Calculations on Be3PoTe2 (Cmc21) with r2SCAN+rVV10 yield a heat of formation of -0.34 eV/atom.

With DFT (r2SCAN), we obtain for Ti2NiSi2 (C2/m) a heat of formation of -0.81 eV/atom.

Calculations on tetragonal B2AsP (#115) with hybrid DFT (HSE06) yield a heat of formation of -0.28 eV/atom.

Calculations on monoclinic KBa11Ru4H24O3F (#6) with DFT (r2SCAN) yield a heat of formation of -1.02 eV/atom.

Calculations on rhombohedral Ga3AsS3 (#160) with r2SCAN+rVV10 yield a heat of formation of -0.68 eV/atom.

With DFT (PBEsol), we obtain for Li2Fe4B5 (Fmmm) a heat of formation of -0.12 eV/atom.

When (SF3)(BF4) (phase not stated) is measured, the formation enthalpy is -2025 kJ/mol (298 K). With r2SCAN+rVV10, we obtain for cubic (SF3)(BF4) (trifluorosulfonium tetrafluoroborate) (#195) (no spin) a heat of formation of -2.37 eV/atom.

With DFT (r2SCAN), we obtain for RbBaBiInO6 (F-43m) a heat of formation of -1.62 eV/atom.

With OFR2, we obtain for cubic Fe2CoGa (#216) a heat of formation of -0.15 eV/atom.

With HSE06+D3, we obtain for monoclinic (OF2)(CF4) (#4) a heat of formation of -1.24 eV/atom.

With DFT (r2SCAN), we obtain for orthorhombic K2SrHgSbAs (#26) a heat of formation of -0.74 eV/atom.

Calculations on CsRbMgGeTe4 (C2) with r2SCAN+rVV10 yield a heat of formation of -0.85 eV/atom.

With r2SCANh, we obtain for triclinic (OF2)(PF5) (#1) a heat of formation of -1.87 eV/atom.

Calculations on monoclinic Cs2BaPbV2O8 (#4) with DFT (r2SCAN) yield a heat of formation of -2.52 eV/atom.

With DFT (r2SCAN), we obtain for ZrNb8 (I4/mmm) a heat of formation of 0.04 eV/atom.

Calculations on CsInO2 (Pbca) with DFT (r2SCAN) yield a heat of formation of -1.68 eV/atom.